First-principles data

Calculations on TaWO4 (tantalum tungsten oxide) (P-421m, #113) with DFT (PBEsol) yield a mass per unit volume of 10.44 g cm⁻³, a mean nearest-neighbour distance of 1.991 Å, an a-axis length of 4.932 Å, a lattice constant c of 5.606 Å and a ⟨d⟩ from the Ta site to its 6 NNs of 2.058 Å.

With DFT (PBEsol), we obtain for Sc3YC2Se2 (P3m1, #156) a mass per unit volume of 5.016 g cm⁻³, a mean nearest-neighbour distance of 2.466 Å, an a-axis length of 3.531 Å, a lattice constant c of 12.44 Å and a ⟨d⟩ from the Se site to its 6 NNs of 2.773 Å.

With r2SCAN+D3(BJ), we obtain for ZnAlCl4 (zinc aluminum chloride) (P-1, #2) a mass per unit volume of 2.492 g cm⁻³, a mean nearest-neighbour distance of 2.171 Å, an a-axis length of 6.503 Å, a b-axis length of 6.505 Å, a lattice constant c of 8.797 Å and an average distance between Zn and its 4 nearest neighbours of 2.446 Å.

With r2SCAN+D3(BJ), we obtain for Pt3TiS6Se2 (P3m1, #156) a mass per unit volume of 6.907 g cm⁻³, a mean nearest-neighbour distance of 2.422 Å, an a-axis length of 3.558 Å, a lattice constant c of 21.56 Å and a ⟨d⟩ from the Ti site to its 6 NNs of 2.454 Å.

With r2SCAN meta-GGA, we obtain for SrS2 (C2/c) a mass per unit volume of 3.269 g cm⁻³, a mean nearest-neighbour distance of 2.418 Å, an a-axis length of 9.078 Å, a b-axis length of 4.560 Å, a lattice constant c of 8.477 Å and a ∠(a, c) of the conventional cell of 118.5 °.

Calculations on MgCu2Cd intermetallic (Fm-3m, #225) with r2SCAN meta-GGA yield a mass per unit volume of 7.139 g cm⁻³, a mean nearest-neighbour distance of 2.711 Å, an a-axis length of 6.261 Å and a ⟨d⟩ from the Cd site to its 8 NNs of 2.711 Å.

Calculations on Ga3B4P7 (R3m, #160) with r2SCAN meta-GGA yield a mass per unit volume of 3.667 g cm⁻³, a mean nearest-neighbour distance of 2.062 Å, an a-axis length of 3.480 Å, a lattice constant c of 60.80 Å and a ⟨d⟩ from the P site to its 4 NNs of 2.150 Å.

With DFT (PBEsol), we obtain for Au2Al intermetallic (P-62m, #189) a mass per unit volume of 14.34 g cm⁻³, a mean nearest-neighbour distance of 2.709 Å, an a-axis length of 7.568 Å, a lattice constant c of 2.948 Å and an average distance from the Au site to the atoms in its nearest-neighbour shell of 2.881 Å.